r2SCAN+U+rVV10 gives Co3F2O10Si4 [P-1] (remark: the magnetic order is undecided) a net moment of 0.47 μB/atom.
HSE06 predicts that Y2FeMoO6 (yttrium iron molybdenum oxide) [P21/c] has a net moment of 0.20 μB/atom.
r²SCAN predicts that In2RuNbO8 (indium ruthenium niobium oxide) [P2/c] has a net moment of 0.00 μB/atom.
r2SCAN+rVV10 gives CrRuO5 (chromium ruthenium oxide) [P21] a net moment of 0.00 μB/atom.
r2SCAN+U gives SrV2O5 (strontium vanadium oxide) [P212121] a net moment of 0.25 μB/atom.
r²SCAN predicts that Sc2Ta2N (scandium tantalum nitride) [P4/nmm] has a net moment of 0.00 μB/atom.
r2SCAN+rVV10 gives Bi2CoTe5 (bismuth cobalt telluride) [C2/m] a net moment of 0.00 μB/atom.
r2SCAN+rVV10 gives NbCo2As3 (niobium cobalt arsenide) [P21/c] a net moment of 0.00 μB/atom.
r²SCAN gives InN3O6 [R-3] a net moment of 0.00 μB/atom.
r²SCAN gives TiIn2Sn [P2/m] a net moment of 0.00 μB/atom.
r2SCAN+U gives CoCrMoO4 [Imma] a net moment of 0.00 μB/atom.
optB86b-vdW gives TlAuSe (thallium gold selenide) [Cmcm] a net moment of 0.00 μB/atom.
r²SCAN predicts that Ag4RuO5 (silver ruthenium oxide) [P-1] has a net moment of 0.00 μB/atom.
HSE06+D3 gives Cl2OS [P21/c] a net moment of 0.00 μB/atom.
r²SCAN predicts that VWCu2 [Ibam] has a net moment of 0.00 μB/atom.
r²SCAN predicts that Rh2GaB (rhodium gallium boride) [P-3m1] has a net moment of 0.00 μB/atom.
r²SCAN gives Cu2NbO3 (copper niobium oxide) [P21/m] a net moment of 0.00 μB/atom.
r²SCAN predicts that NbB (niobium boride) [I41/amd] has a net moment of 0.00 μB/atom.
r²SCAN gives Ba2CaRuSb3 (barium calcium ruthenium antimonide) [P1] a net moment of 0.00 μB/atom.
r²SCAN gives Ca3Se5Si [P-1] a net moment of 0.00 μB/atom.
r2SCAN+U predicts that BaCoPtO4 (barium cobalt platinum oxide) [Cm] has a net moment of 0.00 μB/atom.
r2SCAN+U gives Fe8V7O24 (iron vanadium oxide) [P1] a net moment of 0.74 μB/atom.
r²SCAN predicts that ZrTi2Nb2N5 (zirconium titanium niobium nitride) [P-6m2] (remark: the magnetic order is undecided) has a net moment of 0.07 μB/atom.
r2SCAN+U gives BaLaFe3O7 (barium lanthanum iron oxide) [Cmm2] a net moment of 0.00 μB/atom.